| Crystal | Space group | System | Functional | Remark | Result |
|---|---|---|---|---|---|
| a-InGaZnO4 (low density, 5.53 g/cc) | - | O atom (bonded to 1 In, 2 Ga and 1 Zn; 3.95 Å from the defect) at interstitial H (charge +1; as a hydroxyl; nearest metals Zn at 2.4 Å, Ga at 2.7 Å, Zn at 2.8 Å, Ga at 2.8 Å and Zn at 2.9 Å) | r2SCAN | such values missed their lab check; a learned potential made the glass; the sign means little, as η is near 1 | ¹⁷O C_Q -1.77 MHz; EFG tensor asymmetry 0.97 |
| rutile SnO2 | P4_2/mnm, No. 136 | In-In pair (In_Sn–In_Sn), charge -1, spin 1/2, about Cs symmetry, nucleus: Sn with 6 O at 2.03 to 2.09 Å, 3.71 Å from the atom with the most spin | HSE06 | - | Voronoi atomic spin population ρ 0.000 electrons |
| monoclinic HfO2 | P21/c | C on O's site next to Lu on Hf's site, charge 0, spin 1/2, on the O site with 3 Hf at a mean 2.08 Å, about C1 symmetry, nucleus: O with 3 Hf at 2.04 to 2.13 Å, 2.72 Å from the atom with the most spin | HSE06 | the sign means little, as η is near 1 | nuclear quadrupole coupling constant of ¹⁷O -0.78 MHz; asymmetry parameter of the electric-field-gradient (EFG) tensor 0.95 |
| GaAs | - | Ta-on-Ga substitution, μ_tot(q = +2) = 0 μB, μ_tot(q = +1) = 1 μB | r2SCAN | such values missed their lab check | PL band width W(0 K) for electron capture by the +2 state 0.11 eV |
| the reaction Sc(acac)3(g) + SiH3N(CH3)2(g) → ScSi(s) + 9/4 CH3C(O)CHCCH2(g) + CH3NCH2(g) + 15/4 CO(g) + 23/4 H2(g) | - | acac: acetylacetonate | r2SCAN+rVV10//rev-vdW-DF2 | this method missed its lab check, putting depositions too far uphill | reaction energy (electronic) 17.58 eV; Gibbs reaction energy at 200 °C, all gases at 1 bar each 8.52 eV; Gibbs reaction energy at 300 °C, all gases at 1 bar each 6.94 eV; Gibbs reaction energy at 400 °C, all gases at 1 bar each 5.36 eV |
| vacuum-separated Hf0.5Zr0.5O2 (110) slab containing 8 cation layers and constructed from the monoclinic structure (space group P21/c) | - | Hf and Zr ordered in alternating planes, 1 × (O → 2 Cl) per face per 38 Å² surface cell | r2SCAN+rVV10 | not checked against measurements | relative change in interlayer spacing from the bulk value for cation layers 7 and 8 (layer 1 at the face with the higher vacuum level) -4.3 % |
| gas-phase dissociative electron attachment e⁻ + In(NH2)(NHtBu)2 → In(NH2)(NHtBu) + NHtBu⁻ | - | - | B2GP-PLYP-D3(BJ)//ωB97X-D3(BJ) | not checked against measurements | thermochemical reaction threshold ΔE(0 K) 2.10 eV |
| Ta-site Na in amorphous Ta39Al14N47 | - | site-averaged | RPBE on r2SCAN geometries | not checked against measurements; a learned potential made the glass | substitutional defect formation energy (bulk Na and bulk Ta reservoirs) 1.35 eV |
| zinc-blende BP | F-43m | Re on B's site, with the pure elements as reservoirs | r2SCAN with HSE06 band edges | not checked against measurements | defect formation energy E^f for a mid-gap Fermi level 4.16 eV; energetically most favorable charge state, Fermi level halfway between VBM and CBM 0.00 e |
| hexagonal CdSe | - | Pt-on-Cd substitution | DD-RSH-CAM | - | shortest Pt–Se bond length, q = +1 2.48 Å; distance of the Pt atom from the lattice site, charge +1 0.02 Å; shortest Pt–Se bond length, q = 0 2.51 Å; distance of the Pt atom from the lattice site, charge 0 0.24 Å; shortest Pt–Se bond length, q = -1 2.47 Å; distance of the Pt atom from the lattice site, charge -1 0.43 Å |
| CH3CH2OH* + Cl* → CH3CH2O* + HCl* on Ru(0001) predosed to 5.9 Cl per nm² | - | slab cell with a surface area of 1.02 nm² | rev-vdW-DF2 | not checked against measurements | energy of reaction with all species adsorbed separately 1.01 eV |
| bilayer In2S3 in the α-In2Se3 structure, fourfold sides pointing away from the interface, on the sliding path from AbBcA BaCcB to AbBcA CbAaC stacking | - | stacking notation starts at the bottom, capitals mark anions | rev-vdW-DF2 | not checked against measurements; a layer's own planes slip at some shifts, so it may keep its form only by symmetry; this method probably binds layers somewhat too strongly | interlayer binding energy E_b 16.74 meV/Å^2 |